Simulation summary

We ran r²SCAN on Ti2Sn (Cmcm, orthorhombic) (remark: metallic, and in good metals electrons carry most of the heat) and found that its Pugh's ratio B/G is 2.10, its P-wave velocity VP is 5.17 km/s, its shear sound velocity is 2.79 km/s, its average elastic wave velocity vm is 3.11 km/s, its TD is 350 K and its minimum lattice thermal conductivity is 0.85 W m⁻¹ K⁻¹.
When TlPu(AsO4)2 (C2/m) is calculated with r²SCAN, the effective density of states in the valence band at 300 K is 2.1e+20 cm^-3, the splitting between the top valence band and the next same-spin band is 0.22 eV and the magnitude of the VBM offset between spin channels is 0.09 eV.